[r2SCAN+D3(BJ)] 2H-tantalum disulphide (P63/mmc), +3% biaxial strain in the (0001) plane: a-axis lattice constant = 3.419 Å, length of lattice vector c = 12.00 Å, D_calc = 6.700 g/cm3, mean distance to the closest neighbouring atom = 2.493 Å, smallest first-neighbour distance of tantalum = 2.493 Å, longest center-to-vertex distance in the Ta coordination polyhedron = 2.493 Å; vs measured: unstrained TaS2 (hexagonal, P63/mmc): a = 3.314 Å, density = 6.86 g/cm³
[r2SCAN meta-GGA] Cs2LiTlCl6 (Fm-3m): a-axis lattice constant = 10.44 Å, D_calc = 4.026 g/cm3, mean distance to the closest neighbouring atom = 2.825 Å
[r2SCAN meta-GGA] TaW2N3 (R32): a-axis lattice constant = 4.999 Å, length of lattice vector c = 8.626 Å, D_calc = 15.76 g/cm3, mean distance to the closest neighbouring atom = 2.199 Å
[r2SCAN meta-GGA] cubic MgZrIrIn (F-43m): a-axis lattice constant = 6.597 Å, D_calc = 9.774 g/cm3, mean distance to the closest neighbouring atom = 2.857 Å, smallest first-neighbour distance of iridium = 2.857 Å, longest center-to-vertex distance in the Ir coordination polyhedron = 2.857 Å
[r2SCAN meta-GGA] trigonal CaGeSeO6 (P312): a-axis lattice constant = 4.871 Å, length of lattice vector c = 5.080 Å, D_calc = 4.576 g/cm3, mean distance to the closest neighbouring atom = 1.876 Å
[HSE06 hybrid DFT] monoclinic Mg2BeS3 (Cc): a-axis lattice constant = 6.570 Å, lattice parameter b = 11.55 Å, length of lattice vector c = 6.497 Å, D_calc = 2.180 g/cm3, mean distance to the closest neighbouring atom = 2.228 Å, conventional unit cell angle β = 108.0 °
[r2SCAN meta-GGA] orthorhombic MgTiAg4 (Cmmm): a-axis lattice constant = 4.811 Å, lattice parameter b = 8.837 Å, length of lattice vector c = 4.830 Å, D_calc = 8.145 g/cm3, mean distance to the closest neighbouring atom = 2.809 Å, average bond length from Ti to its 10 closest atoms = 2.842 Å
[r2SCAN+D3(BJ)] rhombohedral rhodium(IV) oxide (R-3m): a-axis lattice constant = 3.047 Å, length of lattice vector c = 12.81 Å, D_calc = 6.526 g/cm3, mean distance to the closest neighbouring atom = 1.987 Å, average bond length from Rh to its 6 closest atoms = 1.987 Å; vs measured: RhO2 (P42/mnm): density = 7.2 g/cm³